With hybrid DFT (HSE06), we obtain for MgCdSi2S6 [R3] (remark: doubtful: it includes the strain energy of another functional's geometry) an enthalpy of mixing ΔH$_{mix}$ from the R$\bar{3}$ end members MgSiS$_3$ and CdSiS$_3$ of 4.076 meV per atom.